Within r2SCAN+rVV10, Ca2BiCl (R-3m) (gap: own, wavelength: 589, thickness: 500) is found to have a birefringence value (Δn) at λ = 589 nm of 0.791.
Within r²SCAN, trigonal Rb2GeF6 (gap: own, wavelength: 589, thickness: 500) is found to have a birefringence value (Δn) at λ = 589 nm of 0.011 and an Abbe number (νd) of 89.5.